Calculated properties

r²SCAN gives S substituting for Al at the (101)[010] symmetric tilt grain boundary in θ-CuAl2 (substituting for Al 1.5 Å from the boundary plane, one solute atom per 0.92 nm²) (remark: not checked against measurements; a lower structure of the clean boundary exists; the solute relaxes over 1 Å off that site) a segregation energy from a substitutional site in bulk CuAl2 (negative if bound) of -0.19 eV.